La2Pt3SnSi4 (P-4m2), neutral missing Pt atom (v_{Pt}) (5-fold site), cell size N_atoms = 30
functional: MS-PBEl
density of electronic states g(E) within roughly 0.4 eV on either side of the Fermi level: 0.327 states/eV per atom

MgLa2Ni4Ge3 (P-4m2), neutral La vacancy, 30-atom cell
functional: DFT (LDA)
density of electronic states g(E) within roughly 0.4 eV on either side of the Fermi level: 0.712 states/eV per atom